According to r²SCAN molecular dynamics, the recoil ejection of NH2 from the surface of NH<sub>2</sub>- and NH-terminated a-Si<sub>3</sub>N<sub>4</sub> (rearranged structure) (1.16 nm² cell, 0 K, one simulation of a 6.206 eV kick along the outward normal to the whole NH<sub>2</sub> unit, which is anchored by 1 N-Si bond and whose N sits 0.75 Å below the top atom) (remark: a learned potential made the glass) has a greatest force pulling the NH2 back of 4.53 eV/Å, a rise of the NH2 at the greatest force of 0.440 Å, an angle of its flight from the normal (as the NH2 comes clear) of 32 degrees, a kinetic energy of its lateral motion (as the NH2 comes clear) of 0.17 eV, a kinetic energy of its rotation and vibration (as the NH2 comes clear) of 0.07 eV and a kinetic energy of the slab (as the NH2 comes clear) of 0.26 eV.